Calculated properties

| crystal | space group | case | theory | avg. NN distance r_NN [Å] | distance between the top and bottom atomic planes of the slab [Å] | closest atom–atom distance [Å] |
|---|---|---|---|---|---|---|
| tetragonal In3AsP2 | P4mm, #99 | (110)-oriented surface, 8.5 Å thick film | DFT-PBE | 2.592 | 5.843 | 2.338 |
| monoclinic Al5GaSb6 | Cm, #8 | (010)-oriented surface, 19.8 Å thick film | DFT-r2SCAN | 2.664 | 18.02 | 2.642 |
| TiNiSi2 | Pmmn | (100) surface, 5.8 Å film | DFT-PBEsol | 2.330 | 4.189 | 2.244 |
| orthorhombic ZrTi2N3 | Immm, #71 | (010)-oriented surface, 6.6 Å thick film | DFT-PBE | 2.108 | 4.532 | 2.026 |